When SiSe2 (phase not stated) is measured, the band gap is 2.4 eV. CAM-B3LYP gives tetragonal SiSe2 (silicon diselenide) [#122] a calculated band-gap energy of 6.29 eV.
r²SCAN predicts that InGaAsSb [P2221] has a cell volume per atom of 28.7 A^3/atom.
When TiO2 (phase not stated) is measured, the band gap is 3.2 eV (bulk). DD-r2SCANH predicts that tetragonal TiO2 (titanium dioxide) [#141] has a calculated band-gap energy of 6.58 eV.
r²SCAN predicts that orthorhombic AgAuCu2Co2Sn2 [#47] (periodic 2/2 multilayer) has a cell volume per atom of 15.4 A^3/atom.
HSE06+D3 predicts that a 2D sheet of BSe (boron monoselenide) (bilayer, 0° twist, Se atop Se) has an electron affinity of 2.72 eV.
OFR2 predicts that ZrCuGa [P63/mmc] has a DOS within ~0.4 eV of E_F of 0.691 states/eV per atom.
HSE06 gives tetragonal Fe2Pt3Co [#123] a net spin moment of 1.64 μB per atom.
PET-OMat-S (machine-learned potential) predicts that cubic TiRhCu4 [#216] has an E_form of -0.16 eV per atom.